Calculated properties

freestanding Hf0.5Zr0.5O2 membrane with (011) faces and 8 cation layers, derived from the antipolar orthorhombic Pbca polymorph, Miller indices referred to a 10.0 × 5.2 × 5.1 Å cell, alternating Hf and Zr planes, 6 H2O adsorbed per 73 Å² cell on each surface | r²SCAN+rVV10 (remark: not checked against measurements) | surface stress component parallel to the 7.29 Å lattice vector (positive = tensile): 1.30 N/m | transverse surface stress (90° to the 7.29 Å cell axis, tensile > 0): 0.01 N/m | shear surface stress abs(f12) (axis 1 along the 7.29 Å lattice vector): 0.34 N/m